Computed values

formula, symmetry, case, theory, remark, result
La-Mn-Al compound LaMn4Al8, "C2/m, #12", -, HSE12s, not the ground state, density of electronic states g(E) within roughly 0.4 eV on either side of the Fermi level 0.333 states/eV per atom; spin polarization ratio near the Fermi energy -28.98 %; largest atomic spin magnetic moment 4.218 μ_B
TiCoPtGa, I-4m2, "(100) surface, 5.8 Å film", DFT-HSE06, doubtful: it includes the strain energy of another functional's geometry, γ_surf 2.55 J/m^2